Na4Zn (I4/mmm, #139) was studied in PBEsol, where its elastic constant C44 equals 7.33 GPa, its Poisson's ratio (Hill average) equals 0.342, its longitudinal speed of sound in a polycrystal equals 2.954 km/s, its transverse speed of sound in a polycrystal equals 1.447 km/s and its elastic Debye temperature equals 155.4 K.